Computed values

Crystal  Symmetry  Method  Estimated depth of Ce³⁺'s 5d level below the conduction band [eV]
GdB3O6  C2/c  r2SCAN+U, at the ground state's structure  0.52
SrAl2Se4  Cccm  r2SCAN+U, at the ground state's structure  1.57
Gd(SeO3)Cl  Pnma  r2SCAN+U, at the ground state's structure  0.41
NaGdO2 (sodium gadolinium oxide)  I41/amd  PBEsol, at the ground state's structure  -0.13
Li3GdI3Br3  R3  r2SCAN+U, at the ground state's structure  0.64
TlLaP2S6  P21/c  r2SCAN+U, at the ground state's structure  0.30
Sr2La2O5  Cmce  PBEsol, at the ground state's structure  0.29
Ba5(PO4)3Cl  P63/m  PBEsol, at the ground state's structure  1.62